- unsupported 5-cation-layer HfO2 (111) slab cleaved from the monoclinic P21/c phase, bare slab subjected to a biaxial strain of -1.5%: r²SCAN+rVV10 (remark: not checked against measurements) in-plane stress along the cell's 7.15 Å edge (of the equally strained bulk crystal, positive if tensile) -6.77 GPa, in-plane stress perpendicular to the cell's 7.15 Å edge (of the equally strained bulk crystal, positive if tensile) -4.40 GPa, in-plane shear stress magnitude along the cell's 7.15 Å edge (of the equally strained bulk crystal) 1.08 GPa, surface stress along the cell's 7.15 Å edge (positive if tensile) 5.12 N/m, surface stress perpendicular to the cell's 7.15 Å edge (positive if tensile) 1.76 N/m, magnitude of the shear surface stress along the cell's 7.15 Å edge 1.73 N/m